## aluminium nitride, point defect Li_Al, charge -1, spin 1/2, about C3v symmetry, nucleus: N with 4 Al at 1.89 to 1.91 Å, 2.88 Å from the atom with the most spin, mean of 3 alike
DD-PBE0 on HSE06 geometries results
a_iso(¹⁴N): 3.57 MHz
axial part b of the ¹⁴N hyperfine interaction (A∥ = a_iso + 2b): 2.39 MHz
e²Qq/h (¹⁴N): 0.19 MHz
spin-up minus spin-down electron count in the atom's Voronoi cell: 0.041 electrons

## amorphous oxide of In and Zn in the atomic ratio 1:3, In atom (bonded to 5 O; 2.98 Å from the defect) at interstitial H (charge -1; as H on metal; nearest metals Zn at 1.6 Å, Zn at 1.7 Å, In at 3.0 Å, Zn at 3.0 Å and In at 3.1 Å)
r2SCAN results
remark: such values missed their lab check, which had only other elements; a learned potential made the glass; the structure isn't a minimum in HSE06; usually not the lowest form at this charge
QCC C_Q for In-115: 216 MHz
EFG asymmetry parameter η: 0.22

## clean iridium (111) surface, ordered monolayer of the carboxylic acid C8H8O2 (R-COOH → RCOO* + ½ H2, R = benzyl), surface density 4.49 molecules per nm², 2 in each cell
r²SCAN+rVV10 on rev-vdW-DF2 geometries results
remark: not checked against measurements
φ (uncoated substrate): 5.64 eV

## cubic carbon [Fd-3m], B_C-S_C associate, charge 0, spin 1/2, about Cs symmetry, nucleus: S with 3 C at 1.70 to 1.76 Å and 1 B at 1.72 Å, part of the defect and with the most spin
HSE06 results
remark: the isotropic part lacks core polarization
³³S HFC tensor principal component (smallest in magnitude): 50.0 MHz
intermediate-magnitude principal value of the ³³S hyperfine tensor: 53.6 MHz
³³S principal hyperfine coupling constant of largest magnitude: 137 MHz

## 3C-SiC(001)-2x1, H-covered except at the site, reaction H2(g) + Cl* → H* + HCl(g) (exchange with a surface group; the two bonds swap partners) at a surface Si atom, H adsorbed on a neighbouring Si atom, 1.52 nm² slab cell
transition-state theory on rev-vdW-DF2//r²SCAN+rVV10 results
remark: not checked against measurements
log10 of the gas-surface reaction rate in s⁻¹ per free site at a reactant gas pressure of 1 Torr and 1100 °C: -3.4
log10 of the gas-surface reaction rate in s⁻¹ per free site at a reactant gas pressure of 1 Torr and 1350 °C: -2.1
log10 of the gas-surface reaction rate in s⁻¹ per free site at a reactant gas pressure of 1 Torr and 1600 °C: -1.2

## W on Hf's site near the interface of amorphous HfO2 on amorphous InGaZn4O7, 0.6 Å into the amorphous HfO2 from interface 1, at a site bonded to 5 O, Fermi level at the VBM of amorphous InGaZn4O7, against bcc W and hcp Hf
HSE06 results
remark: one site in one model; a hybrid's energy for a metal is a doubtful reference; not checked against measurements
ΔHf (q = +2): -1.01 eV
ΔHf (q = +1): 1.91 eV

## zinc-blende InP [F-43m], Tc on In's site, in its lowest form at each charge
r2SCAN results
remark: one charge would lose its carrier to a band
trap level Et − Ev (1+/2+): -0.04 eV
∂(ε(+2/+1) − E_VBM)/∂P: -29 meV/GPa
pressure coefficient of EC − ε(+2/+1): 114 meV/GPa

## c-boron nitride, Va_N-H_i associate, charge 0, C3v symmetry, local vibrational mode: the only one, mainly a stretch of B-H
HSE06 at r²SCAN's lattice results
harmonic vibrational wavenumber: 3230 1/cm

## amorphous 3:2:1 indium-gallium-zinc oxide, O vacancy holding one H (charge +1)
r2SCAN results
remark: not checked against measurements; a learned potential made the glass; with the core hole its sign may differ; some sites include a lasting rearrangement of the glass
1σ scatter of initial-state O 1s core-level binding-energy shifts over 25 sites, each averaged over the O within 4 Å of the defect, with respect to the same atoms in the defect-free structure: 0.09 eV

## Se-site-doped 2H-WSe2 (P63/mmc) with an atomic ratio Te/(Se + Te) of 1% (3.2×10²⁰ cm⁻³), bulk layered structure, periodically repeated neutral impurities, r2SCAN+rVV10 lattice of the pure host, spin-orbit coupling not included
TASK on r²SCAN+rVV10 geometries results
remark: not checked against measurements
EV(doped) − EV(undoped) with the host cores aligned: 0.001 eV
Bloch character retained by the valence band edge: 100 %
Te character of the VBM: 0.3 %
host-core-aligned shift of the conduction band minimum (CBM) with doping: -0.009 eV
Bloch character retained by the conduction band edge: 99 %
percentage contribution of tellurium to the conduction band minimum (CBM): 0.5 %

## hafnium zirconate [Cmmm], point defect K_i
HSE06 results
remark: this charge state isn't settled
distance between K and its nearest neighbor O in the +1 charge state: 2.28 Å
distance between K and its nearest neighbor O in the -2 charge state: 2.28 Å
distance between K and its nearest neighbor O in the -3 charge state: 2.28 Å

## amorphous oxide of In and Ga in the atomic ratio 3:1, In atom (bonded to 5 O; to 6 O without the defect; 2.45 Å from the defect) at an O vacancy (charge +2; the missing O was bonded to 3 In and 1 Ga; nearest metals In at 2.1 Å, Ga at 2.4 Å, In at 2.5 Å, In at 2.7 Å and Ga at 3.3 Å)
r2SCAN results
remark: such values missed their lab check, which had only other elements; a learned potential made the glass
QCC C_Q for In-115: 207 MHz
EFG asymmetry parameter η: 0.12